r²SCAN run on Mg2RhIn (P63/mmc) finished: E_f = -0.4 eV/atom
r²SCAN run on tetragonal Y₂RuIr₃P₄ (P4̄m2) finished: per-atom electron population of the occupied Y(4d) states = 2.2, mean energy of the filled yttrium 4d states measured from the Fermi level = -3.24 eV, per-atom electron population of the occupied Ru(4d) states = 7.3, mean energy of the filled ruthenium 4d states measured from the Fermi level = -2.92 eV, per-atom electron population of the occupied Ir(5d) states = 7.8, mean energy of the filled iridium 5d states measured from the Fermi level = -4.03 eV
r²SCAN run on CaY2Sn9 (P4/mmm) finished: imaginary part of the interband dielectric function at 3 eV = 11, imaginary part of the interband dielectric function at 5 eV = 6.3
r²SCAN run on Cu2ZnTeO6 (C2/c) finished: atomic volume = 13 Å³/atom